Relaxed structures from a DFT study of one Sr atom on free-standing monolayer 1H-WS2 with a vacancy of one W and three of its S neighbours (cut from the upper face)

They can include metastable forms and reference structures, such as a clean host or a free molecule. Learned potentials proposed many of the starting structures, and made any amorphous part.

A slab (S51SrW26), relaxed in r2SCAN+rVV10:
78
Lattice="14.2655 8.2362 0 -14.2655 8.2362 0 0 0 17" pbc="T T F"
S 0.058 1.819 6.364
S -1.624 4.647 6.418
S 1.621 4.675 6.417
S 11.105 10.033 6.431
S 4.747 4.543 6.534
S 9.497 7.311 6.484
S -0.003 7.395 6.502
S 3.191 7.354 6.549
S -11.132 9.89 6.53
S -6.357 12.787 6.543
S -3.143 12.783 6.521
S -4.774 4.541 6.577
S -9.566 7.253 6.595
S -6.368 7.287 6.595
S -3.201 7.327 6.55
S 6.336 7.322 6.56
S -7.963 10.032 6.564
S -4.779 10.046 6.563
S -1.589 10.088 6.559
S 1.592 10.102 6.571
S 4.767 10.091 6.6
S 7.941 10.071 6.592
S 6.327 12.8 6.632
S 0.066 12.86 6.558
S 3.16 12.873 6.617
S -1.242 15.661 6.98
W -1.492 2.773 7.837
W 1.482 2.825 7.847
W -0.001 5.518 7.999
W 11.128 8.165 7.963
W 4.696 2.717 8.095
W -3.163 5.475 8.093
W 3.165 5.492 8.08
W 6.326 5.475 8.105
W -7.96 8.214 8.146
W -4.77 8.223 8.135
W -1.596 8.242 8.098
W 4.763 8.239 8.137
W 7.946 8.215 8.118
W 1.585 8.25 8.105
W 9.591 10.933 8.11
W -6.367 10.962 8.118
W -3.19 10.974 8.123
W -0.008 11 8.132
W -4.743 13.721 8.079
W -1.593 13.693 8.064
W -6.332 5.463 8.171
W -11.131 8.109 8.189
W 3.166 10.997 8.154
W 6.361 10.968 8.176
W 4.743 13.723 8.202
W 1.551 13.752 8.181
S -13.062 7.55 9.31
S -2.841 1.698 9.558
S 2.94 1.845 9.574
S -1.501 4.492 9.554
S 1.504 4.533 9.565
S -0.009 7.299 9.629
S 9.604 7.309 9.623
S -4.693 4.521 9.686
S 4.722 4.549 9.654
S 7.929 4.576 9.654
S -9.545 7.343 9.747
S -6.348 7.313 9.712
S -3.159 7.296 9.672
S 3.156 7.304 9.669
S 6.357 7.299 9.683
S 8.004 10.03 9.694
S -7.984 10.071 9.675
S -4.777 10.063 9.689
S -1.598 10.06 9.679
S 1.566 10.064 9.689
S 4.754 10.056 9.72
S -3.177 12.84 9.662
S 3.095 12.825 9.736
S -0.067 12.865 9.714
S 6.356 12.79 9.75
Sr 0.079 1.813 10.636

A slab (S51SrW26), relaxed in r2SCAN+rVV10:
78
Lattice="14.2655 8.2362 0 -14.2655 8.2362 0 0 0 17" pbc="T T F"
S -3.139 1.857 6.433
S 9.426 7.338 6.419
S -3.241 12.75 6.417
S -1.55 15.53 6.363
S -1.586 4.612 6.484
S 1.621 4.586 6.522
S 7.856 4.56 6.503
S 0.01 7.367 6.545
S -1.564 10.109 6.536
S 0.132 12.95 6.531
S -7.924 4.611 6.633
S -4.754 4.579 6.593
S 4.731 4.587 6.561
S -9.571 7.319 6.618
S -6.358 7.317 6.601
S -3.176 7.343 6.562
S 3.173 7.371 6.564
S 6.317 7.364 6.551
S -11.107 10.005 6.559
S -7.956 10.061 6.572
S -4.776 10.051 6.55
S 1.593 10.135 6.566
S 4.768 10.126 6.597
S 7.943 10.119 6.579
S 3.198 12.912 6.596
S 0.078 1.499 6.985
W 11.116 8.159 7.838
W -1.709 13.795 7.849
W -1.51 2.774 7.963
W 9.483 5.497 8
W -4.675 2.719 8.111
W 1.608 2.789 8.065
W 4.732 2.762 8.133
W -3.144 5.503 8.12
W 0.009 5.502 8.08
W 3.163 5.531 8.125
W 6.326 5.516 8.099
W -4.757 8.248 8.138
W -1.582 8.276 8.106
W 1.586 8.288 8.12
W 4.756 8.275 8.137
W 7.94 8.256 8.095
W -6.356 10.994 8.106
W -3.177 11.004 8.082
W 3.169 11.041 8.147
W -0.008 11.067 8.096
W -9.517 5.523 8.203
W -6.321 5.498 8.177
W -11.136 8.272 8.181
W -7.944 8.251 8.155
W 6.365 11.008 8.172
W 1.674 13.84 8.19
S -13.072 7.556 9.307
S -1.531 4.52 9.625
S 7.937 4.614 9.63
S 9.623 7.309 9.555
S 11.372 9.866 9.559
S -3.177 12.922 9.566
S -0.131 13.022 9.575
S 3.088 1.88 9.716
S -4.688 4.544 9.695
S 1.554 4.587 9.664
S 4.751 4.609 9.68
S -6.335 7.346 9.721
S -3.146 7.337 9.684
S -0.002 7.337 9.655
S 6.364 7.343 9.673
S -9.562 7.399 9.737
S 3.16 7.361 9.691
S -7.935 10.103 9.69
S -4.75 10.106 9.67
S -1.582 10.127 9.655
S 1.549 10.134 9.677
S 4.755 10.096 9.713
S 8.001 10.059 9.688
S 3.131 12.85 9.748
S -7.902 4.592 9.751
Sr -1.53 15.518 10.637

A slab (S51SrW26), relaxed in r2SCAN+rVV10:
78
Lattice="14.2655 8.2362 0 -14.2655 8.2362 0 0 0 17" pbc="T T F"
Sr -12.974 7.63 6.379
S 0.026 1.83 7.281
S -1.626 4.619 7.284
S 1.613 4.627 7.291
S 9.503 7.33 7.337
S -0.002 7.378 7.34
S 11.083 10.071 7.289
S 4.739 4.529 7.384
S -4.777 4.559 7.407
S -6.359 7.298 7.429
S -3.19 7.335 7.381
S 3.181 7.337 7.386
S 6.332 7.316 7.397
S -11.177 9.874 7.424
S -7.954 10.031 7.403
S -4.767 10.061 7.4
S -1.577 10.109 7.396
S 1.594 10.105 7.406
S 4.76 10.083 7.432
S 7.921 10.066 7.421
S -6.349 12.799 7.387
S -3.135 12.804 7.374
S 0.097 12.931 7.415
S -9.565 7.255 7.47
S 6.33 12.801 7.469
S 3.177 12.879 7.476
S -1.272 15.674 7.867
W -1.551 2.777 8.765
W 1.47 2.822 8.784
W 11.097 8.228 8.838
W -3.161 5.486 8.928
W -0.006 5.507 8.855
W 3.152 5.481 8.927
W 6.321 5.474 8.943
W 9.527 5.5 8.929
W 1.581 8.248 8.937
W -1.588 8.252 8.928
W -9.56 10.935 8.945
W 9.552 10.952 8.945
W -1.593 13.691 8.937
W -6.329 5.472 9.002
W -7.94 8.223 8.991
W -4.758 8.233 8.966
W 4.755 8.231 8.97
W 7.935 8.216 8.959
W -6.36 10.969 8.955
W -3.181 10.99 8.964
W 0.007 11.023 8.968
W 3.169 10.989 8.994
W 6.353 10.964 9.008
W -11.112 8.094 9.119
W 4.761 13.713 9.057
W 1.604 13.771 9.085
S -12.976 7.521 10.298
S -2.955 1.762 10.418
S -1.522 4.512 10.421
S 1.498 4.543 10.441
S 2.964 1.87 10.459
S -4.701 4.539 10.523
S 4.721 4.539 10.495
S 7.926 4.582 10.494
S -6.326 7.32 10.548
S -3.15 7.309 10.504
S -0.011 7.302 10.467
S 3.148 7.298 10.507
S 6.346 7.296 10.52
S 9.589 7.326 10.479
S 7.981 10.034 10.534
S -7.969 10.075 10.524
S -4.767 10.069 10.524
S -1.582 10.072 10.509
S 1.564 10.062 10.523
S -3.184 12.846 10.52
S -9.487 7.322 10.621
S 4.753 10.043 10.556
S 3.138 12.795 10.606
S 6.377 12.78 10.591
S -0.059 12.866 10.578

A slab (S51SrW26), relaxed in r2SCAN+rVV10:
78
Lattice="14.2655 8.2362 0 -14.2655 8.2362 0 0 0 17" pbc="T T F"
Sr 12.811 9.071 5.959
S -3.227 1.863 7.779
S -1.594 4.588 7.789
S 1.626 4.596 7.808
S 9.496 7.322 7.79
S 0.008 7.35 7.85
S -3.166 12.766 7.809
S -7.943 4.585 7.926
S -4.778 4.582 7.89
S 4.75 4.557 7.869
S -9.559 7.293 7.899
S -6.356 7.309 7.898
S -3.179 7.322 7.871
S 3.183 7.336 7.875
S 6.335 7.327 7.871
S -11.101 9.971 7.869
S -7.939 10.048 7.878
S -4.762 10.048 7.875
S -1.572 10.08 7.869
S 1.594 10.087 7.878
S 4.757 10.086 7.898
S 7.908 10.082 7.89
S -6.361 12.79 7.85
S 0.079 12.863 7.869
S 3.169 12.867 7.899
S 0.116 1.657 8.012
S -1.374 15.546 8.02
W -1.553 2.745 9.281
W 1.575 2.8 9.338
W 11.111 8.209 9.282
W -1.637 13.707 9.34
W -4.739 2.736 9.426
W -3.153 5.477 9.419
W 0.012 5.483 9.371
W 3.167 5.492 9.426
W 6.336 5.487 9.422
W -4.757 8.228 9.447
W -1.584 8.241 9.422
W 1.589 8.247 9.43
W 4.761 8.242 9.447
W 7.945 8.228 9.42
W -9.528 10.965 9.431
W -6.348 10.972 9.431
W -3.173 10.983 9.427
W 0.005 11.004 9.431
W -4.742 13.72 9.372
W -9.536 5.505 9.484
W -6.34 5.489 9.471
W -11.122 8.191 9.483
W -7.942 8.231 9.452
W 3.165 10.998 9.452
W 6.341 10.982 9.472
W 1.609 13.772 9.483
S -13.083 7.554 10.51
S -2.988 1.726 10.885
S -1.525 4.491 10.921
S 9.613 7.311 10.922
S 3.047 1.849 10.974
S -4.718 4.55 11.004
S -7.928 4.577 11.041
S 1.54 4.556 10.963
S 4.75 4.565 10.989
S 7.943 4.587 10.965
S -6.343 7.326 11.023
S -3.152 7.302 10.992
S -0.002 7.299 10.965
S 3.165 7.316 10.999
S 6.365 7.314 10.992
S -9.555 7.363 11.037
S 7.966 10.046 11.004
S -7.943 10.074 11.001
S -4.754 10.072 10.999
S -1.579 10.075 10.989
S 1.569 10.077 11.001
S 4.749 10.066 11.023
S 3.111 12.829 11.037
S -3.176 12.86 10.964
S -0.077 12.907 10.976

A slab (S51SrW26), relaxed in r2SCAN+rVV10:
78
Lattice="14.2655 8.2362 0 -14.2655 8.2362 0 0 0 17" pbc="T T F"
S -3.16 1.827 6.904
S 3.124 1.805 6.883
S -1.612 4.672 6.888
S 1.598 4.705 6.863
S -9.394 7.269 6.866
S 9.443 7.298 6.905
S 3.237 12.743 6.892
S -3.223 12.767 6.907
S 0.001 12.823 6.907
S -0.007 1.781 6.996
S 4.734 4.545 6.995
S 7.871 4.545 6.995
S -4.735 4.554 7.006
S -6.307 7.307 7.009
S 6.32 7.302 7.012
S -3.173 7.359 7.01
S -0.005 7.407 6.985
S 3.174 7.359 7.008
S 12.768 7.374 7.04
S 4.786 10.047 7.011
S -7.963 10.063 6.995
S -4.783 10.06 7.012
S -1.581 10.102 7.009
S 1.577 10.097 7.007
S 7.957 10.054 7.009
S 6.41 12.766 6.987
S 1.533 15.582 7.011
W 1.477 2.893 8.325
W -11.023 8.072 8.328
W -1.534 2.858 8.382
W 11.057 8.147 8.395
W -1.679 13.738 8.397
W 1.703 13.714 8.386
W -4.689 2.708 8.546
W 4.664 2.693 8.519
W -0.005 5.528 8.488
W 3.148 5.497 8.539
W 9.497 5.483 8.507
W -7.932 8.214 8.541
W 0 11.058 8.547
W 4.783 13.705 8.491
W -6.308 5.472 8.569
W -3.153 5.506 8.551
W 6.305 5.466 8.568
W -4.756 8.242 8.583
W 4.76 8.233 8.583
W 7.933 8.211 8.556
W -1.588 8.279 8.571
W 1.585 8.274 8.568
W -6.38 10.964 8.568
W -3.188 11.002 8.557
W 3.192 10.99 8.553
W 6.375 10.959 8.572
Sr 0.01 0.013 9.551
S 2.805 1.623 9.935
S -2.899 1.689 10.004
S 1.521 4.547 10.049
S 0.01 13.113 10.008
S -4.705 4.537 10.12
S 4.689 4.513 10.104
S -7.918 4.57 10.107
S -1.527 4.557 10.063
S 7.918 4.572 10.109
S -9.568 7.282 10.051
S -6.352 7.312 10.13
S -3.158 7.328 10.135
S -0.002 7.331 10.105
S 3.156 7.316 10.129
S 6.346 7.299 10.135
S 9.573 7.293 10.07
S -8.013 10.042 10.105
S 7.989 10.04 10.124
S -4.772 10.084 10.135
S -1.577 10.134 10.124
S 1.576 10.128 10.121
S 4.768 10.074 10.137
S -3.164 12.882 10.07
S 3.181 12.872 10.066
